Simulation summary

## zinc-blende CdTe in F-43m, cubic, tellurium divacancy (V(Te)–V(Te)), charge +2, atom: Cd with 3 Te at 2.74 to 2.78 Å, 3.6 Å from the defect
r2SCAN ΔSCF results
remark: such values missed their lab check, which had only other elements
core-level Cd 3d binding-energy shift (relative to the perfect crystal): 0.98 eV
initial-state part of the Cd 3d shift (relative to the perfect crystal): 0.91 eV
final-state (screening) part of the Cd 3d shift (relative to the perfect crystal): 0.07 eV